First-principles data

crystal  symmetry  system  functional  remark  energy relative to the FM-initialized state [meV per Cr atom]
CrZn3 intermetallic  I4/mmm, No. 139  spins alternating (001) planes  HSE06 hybrid DFT  doubtful: it includes the strain energy of another functional's geometry  67.82